Computed values

Task: estimate the PBEsol+U result for rhombohedral Mg2O6TiZr in R3, #146 (remark: doubtful: it includes the strain energy of another functional's geometry).
Answer: ΔH_mix relative to MgTiO3 (R3c) and MgZrO3 (R3c) 7.799 meV atom⁻¹